DFT results

bare (100) face of MgO, surface Mg atom (bonded to 5 O, and to F of the adsorbate; 2.2 Å below the adsorbate-free surface's top heavy atom) beside reacted CF2 (split into CO (with O from the slab, on Mg) and 2 × F (on Mg)), coverage 0.71 per nm²
functional: r2SCAN ΔSCF on r2SCAN+rVV10 geometries
remark: its lab check passed, but had no case like this; other products may be lower
Mg 2p3/2 CLS relative to the substrate component: 0.32 eV
Mg 2p3/2 XPS shift due to initial-state effects, measured from the substrate's own peak: 0.26 eV
Mg 2p3/2 XPS shift due to final-state effects, measured from the substrate's own peak: 0.06 eV